Calculated properties

hexagonal WMoS2Se2 (P-6m2), +1.5% [1-100] uniaxial strain / LDA (VWN) (remark: doubtful) / average electron effective mass 0.52 m₀
orthorhombic CuSn4 (Ccce) / PBEsol / ΔHf -0.03 eV per atom
trigonal HfCrCN (P3m1) / PBEsol / lowest zone-center optical phonon frequency (negative if imaginary) 178.2 cm⁻¹
CuAu-ordered AlGaN2 (P-4m2) / PET-OMat-S (machine-learned potential) / incompressibility 180 GPa
PbHfS3 (Pnma), -1% uniaxial strain along [010] / PBE / total energy per atom referenced to zero strain 0.751 meV/atom / axial stress under uniaxial loading (tensile positive) -0.935 GPa
hexagonal TiSiC2 (P6_3mc), at a pressure of 12 GPa / HSEsol / theoretical band-gap energy 1.53 eV
trigonal HfZrVN3 (P3m1), biaxial ε∥ = -1.6%, (0001) plane / r²SCAN (remark: doubtful) / cell volume per atom 10.6 Å3/atom
Mn2FeNi3 (Cmmm) / PBE / N(E) within ~0.2 eV of EF 1.222 states/eV per atom / degree of spin polarisation around EF 8.34 % / maximum spin magnetic moment on a single atom 2.276 μ_B